Calculated properties

At the HSE06-D3(BJ)//r2SCAN+rVV10 level, the reaction O-BF2* + H2O → O-BF(OH)* + HF (co-reactant's ligand exchange; following O-H* + BF3 → O-BF2* + HF; the grafted B is bonded to one O of the surface) on α-cristobalite SiO2(101) with 4.9 single silanols per nm² (1.63 nm² cell) shows a theoretical E_gap (thin slab, incl. surface states, before reaction) of 7.82 eV, a slab HOMO energy vs. vacuum before reaction of -9.31 eV, a slab LUMO energy relative to vacuum before the reaction step of -1.49 eV, a theoretical thin-slab E_g at the TS including surface states of 7.70 eV, a theoretical electronic gap of the thin slab model with its surface states following the reaction and release of any volatile product of 7.65 eV and a vacuum-aligned highest occupied eigenvalue of the slab in the final state without any gas-phase product of -8.85 eV.